Compound & Space group & Case & Functional & Remark & Result \\
\hline
monoclinic SnGeS₃ & #14 & Sb_Ge, in the growth that favours it most & r²SCAN+rVV10 with HSE06 band edges & - & formation energy at the VBM for charge state +1 0.67 eV; formation energy at the VBM for charge state -1 2.05 eV \\
h-BN & P63/mmc & interstitial Ti, in the growth that favours it most & r²SCAN+rVV10 with HSE06 band edges & - & formation energy at the VBM for charge state +3 0.70 eV; formation energy at the VBM for charge state +2 0.28 eV; formation energy at the VBM for charge state +1 1.73 eV; formation energy at the VBM for charge state 0 5.59 eV; formation energy at the VBM for charge state -2 16.74 eV \\
alpha-CaF₂ & - & Liᵢ, in the growth that favours it most & r²SCAN with HSE06 band edges & - & formation energy at the VBM for charge state +1 -6.00 eV \\
monoclinic Na₂Ga₂GeO₆ & #12 & Sm_Na, in the growth that favours it most & r²SCAN with HSE06 band edges & further charges may be stable & formation energy at the VBM for charge state +2 -4.18 eV \\
triclinic C₂₂H₂₄N₄O₄Zn & #2 & V_H, site 2i at 0.35 0.5 0.93, in equilibrium with the phases into which the crystal would decompose & r²SCAN+rVV10 with HSE06 band edges & - & formation energy at the VBM for charge state +1 -0.42 eV; formation energy at the VBM for charge state 0 1.51 eV; formation energy at the VBM for charge state -1 4.14 eV \\
orthorhombic CdSiAsP & #24 & V_Si, in the growth that favours it most & r²SCAN with HSE06 band edges & further charges may be stable & formation energy at the VBM for charge state -4 7.88 eV \\
orthorhombic GeS & Pnma & Al on Ge's site, in the growth that favours it most & r²SCAN+rVV10 with HSE06 band edges & - & formation energy at the VBM for charge state +1 0.95 eV; formation energy at the VBM for charge state 0 1.74 eV; formation energy at the VBM for charge state -1 2.69 eV \\
cubic Li₂MgSi & #215 & Tb_Li, site 4e at 0.23 0.23 0.23, in the growth that favours it most & r²SCAN with HSE06 band edges & further charges may be stable & formation energy at the VBM for charge state +2 1.23 eV; formation energy at the VBM for charge state +1 1.64 eV \\
rutile (TiO₂) & - & Rh_Ti, in the growth that favours it most & r²SCAN with HSE06 band edges & further charges may be stable & formation energy at the VBM for charge state +1 -0.45 eV; formation energy at the VBM for charge state 0 0.59 eV; formation energy at the VBM for charge state -1 1.91 eV; formation energy at the VBM for charge state -2 4.80 eV; formation energy at the VBM for charge state -3 8.95 eV \\
orthorhombic BaAgP₃O₉ & #19 & V_O, site 4a at 0.19 0.7 0.13, in the growth that favours it most & r²SCAN with HSE06 band edges & further charges may be stable & formation energy at the VBM for charge state 0 2.20 eV \\
cubic Hf₃N₄ & #220 & Al_Hf, in equilibrium with the phases into which the crystal would decompose & r²SCAN with HSE06 band edges & further charges may be stable & formation energy at the VBM for charge state +1 3.19 eV; formation energy at the VBM for charge state -1 3.21 eV \\
monoclinic Zn₂Si₂As₃P & #5 & V_Si, in the growth that favours it most & r²SCAN with HSE06 band edges & - & formation energy at the VBM for charge state +2 1.46 eV; formation energy at the VBM for charge state +1 1.70 eV; formation energy at the VBM for charge state 0 2.18 eV; formation energy at the VBM for charge state -1 3.67 eV; formation energy at the VBM for charge state -2 4.67 eV; formation energy at the VBM for charge state -3 5.97 eV \\
hexagonal WMoSe₄ & #187 & Re_Mo, in the growth that favours it most & r²SCAN+rVV10 with HSE06 band edges & - & formation energy at the VBM for charge state +1 0.07 eV; formation energy at the VBM for charge state 0 0.93 eV; formation energy at the VBM for charge state -1 2.64 eV \\
trigonal MoSeS & #164 & N_Se, in the growth that favours it most & r²SCAN+rVV10 with HSE06 band edges & - & formation energy at the VBM for charge state 0 1.44 eV; formation energy at the VBM for charge state -1 1.62 eV \\
orthorhombic IrPTe & #61 & V_P, in the growth that favours it most & r²SCAN with HSE06 band edges & further charges may be stable & formation energy at the VBM for charge state +1 0.93 eV; formation energy at the VBM for charge state 0 1.89 eV; formation energy at the VBM for charge state -3 6.70 eV \\
monoclinic BiAsSe₃ & #11 & V_Se, site 2e at 0.58 0.25 0.37, in the growth that favours it most & r²SCAN+rVV10 with HSE06 band edges & further charges may be stable; By its imaginary polar vibration the perfect crystal would distort at 0 K, and these numbers are for the undistorted form & formation energy at the VBM for charge state +2 -0.33 eV; formation energy at the VBM for charge state 0 0.56 eV \\
triclinic Pb₂B₂O₅ & #1 & C_O, site 1a at 0.9 0.43 0.41, in the growth that favours it most & r²SCAN with HSE06 band edges & further charges may be stable & formation energy at the VBM for charge state -2 9.22 eV \\
ZnInAsTe & R3m & Eu on In's site, in the growth that favours it most & r²SCAN+rVV10 with HSE06 band edges & further charges may be stable & formation energy at the VBM for charge state 0 2.34 eV; formation energy at the VBM for charge state -1 3.07 eV \\
orthorhombic WMoS₄ & #35 & S_W, in the growth that favours it most & r²SCAN+rVV10 with HSE06 band edges & - & formation energy at the VBM for charge state +1 3.40 eV; formation energy at the VBM for charge state 0 3.08 eV; formation energy at the VBM for charge state -1 3.83 eV; formation energy at the VBM for charge state -2 5.16 eV; formation energy at the VBM for charge state -3 7.16 eV \\
sinoite (Si₂ON₂) & - & V_Si, in the growth that favours it most & r²SCAN with HSE06 band edges & further charges may be stable & formation energy at the VBM for charge state +1 9.20 eV; formation energy at the VBM for charge state 0 10.40 eV; formation energy at the VBM for charge state -1 13.06 eV; formation energy at the VBM for charge state -2 15.63 eV; formation energy at the VBM for charge state -3 19.78 eV; formation energy at the VBM for charge state -4 24.21 eV \\
HgZn2S3 & Fdd2 & Hg vacancy, in the growth that favours it most & r²SCAN with HSE06 band edges & - & formation energy at the VBM for charge state +4 0.88 eV; formation energy at the VBM for charge state +2 1.21 eV; formation energy at the VBM for charge state +1 2.42 eV; formation energy at the VBM for charge state 0 2.12 eV; formation energy at the VBM for charge state -1 2.85 eV; formation energy at the VBM for charge state -2 3.67 eV \\
rhombohedral Ge₄Te₃Se & #160 & F_Te, in the growth that favours it most & r²SCAN+rVV10 with HSE06 band edges & - & formation energy at the VBM for charge state +1 0.94 eV; formation energy at the VBM for charge state 0 0.79 eV; formation energy at the VBM for charge state -1 0.79 eV \\
tetragonal Cu₂InAlS₄ & #121 & Mg_Cu, in the growth that favours it most & r²SCAN with HSE06 band edges & - & formation energy at the VBM for charge state +1 -0.53 eV; formation energy at the VBM for charge state 0 1.19 eV \\
tetragonal Y₂Hf₂O₅Se₂ & #139 & Zr_Y, in the growth that favours it most & r²SCAN with HSE06 band edges & - & formation energy at the VBM for charge state +1 -0.69 eV; formation energy at the VBM for charge state 0 1.50 eV; formation energy at the VBM for charge state -1 4.39 eV \\
InGa7N8 & Cm & In on Ga's site, site 2a at 0.09 0 0.67, in equilibrium with the phases into which the crystal would decompose & r²SCAN with HSE06 band edges & - & formation energy at the VBM for charge state 0 0.22 eV \\
triclinic CaGeO₃ & #2 & Li_Ca, site 2i at 0.28 0.89 0.87, in the growth that favours it most & r²SCAN with HSE06 band edges & - & formation energy at the VBM for charge state +1 1.52 eV; formation energy at the VBM for charge state 0 1.82 eV; formation energy at the VBM for charge state -1 3.51 eV \\
orthorhombic Ge₄Se₃S & #31 & V_Se, site 4b at 0.25 0.27 0.95, in the growth that favours it most & r²SCAN with HSE06 band edges & further charges may be stable; By its imaginary polar vibration the perfect crystal would distort at 0 K, and these numbers are for the undistorted form & formation energy at the VBM for charge state +2 0.51 eV; formation energy at the VBM for charge state +1 0.87 eV; formation energy at the VBM for charge state 0 1.18 eV \\
zinc-blende ZnSe & F-43m & Zn vacancy, in the growth that favours it most & r²SCAN with HSE06 band edges & - & formation energy at the VBM for charge state +2 1.73 eV; formation energy at the VBM for charge state -1 2.44 eV; formation energy at the VBM for charge state -2 3.42 eV \\
rhombohedral ScSbSe₃ & #160 & V_Sc, in the growth that favours it most & r²SCAN+rVV10 with HSE06 band edges & further charges may be stable & formation energy at the VBM for charge state +1 1.69 eV; formation energy at the VBM for charge state 0 1.57 eV; formation energy at the VBM for charge state -1 1.58 eV; formation energy at the VBM for charge state -2 1.62 eV; formation energy at the VBM for charge state -3 1.71 eV \\
monoclinic V₂O₃(SeO₃)₂ & #14 & Oᵢ, in the growth that favours it most & r²SCAN+rVV10 with HSE06 band edges & - & formation energy at the VBM for charge state +4 -0.31 eV; formation energy at the VBM for charge state +3 -0.29 eV; formation energy at the VBM for charge state +1 1.25 eV; formation energy at the VBM for charge state 0 1.88 eV \\
anti-Ruddlesden–Popper Ca₄Bi₂O & - & N_O, in the growth that favours it most & r²SCAN+rVV10 with HSE06 band edges & - & formation energy at the VBM for charge state 0 0.30 eV; formation energy at the VBM for charge state -1 0.31 eV \\
ferroelectric orthorhombic HfO₂ & - & Br_O, site 4a at 0.13 0.43 0.36, in the growth that favours it most & r²SCAN with HSE06 band edges & further charges may be stable & formation energy at the VBM for charge state +1 -0.49 eV \\